Task: estimate the GFN1-xTB (tight binding) result for ordered In0.8Al0.2P [I-4m2, no. 119] (remark: without LO-TO splitting).
Answer: maximum zone-center phonon frequency (no LO-TO splitting) 366 cm^-1

Q: What does PET-OMAD-S (machine-learned potential) give for LaScN2 [Cmmm]?
A: The enthalpy of formation is -1.37 eV atom⁻¹.

Task: estimate the HISS+SOC result for La2AsBi [R-3m, no. 166].
Answer: calculated electronic band gap 0.00 eV

Task: estimate the r2SCAN result for MgIn3 [I4/mmm, no. 139].
Answer: enthalpy of formation -0.06 eV atom⁻¹

Task: estimate the PET-OMAD-S (machine-learned potential) result for HfTaC2 [P4/mmm, no. 123].
Answer: compression modulus 268 GPa

Task: estimate the PBEsol result for rhombohedral GeTe.
Answer: calculated electronic band gap 0.40 eV
In the lab, GeTe (R3m) shows an optical gap of 0.8 eV (crystalline, approximate absorption edge, probably Burstein-shifted above the true gap).

Task: estimate the PET-MAD-S 1.6 (machine-learned potential) result for In5AlP6 [P3m1].
Answer: polycrystalline shear modulus in the Voigt-Reuss-Hill approximation 32.69 GPa, Young's modulus (Voigt–Reuss–Hill average) 84.41 GPa, stiffness matrix element C11 113.4 GPa, stiffness matrix element C12 51.16 GPa, stiffness matrix element C13 34.64 GPa and stiffness matrix element C33 139.0 GPa

Q: What does revPBE0 give for Cu2SnCl6 [R-3, no. 148]?
A: The calculated electronic band gap is 3.06 eV.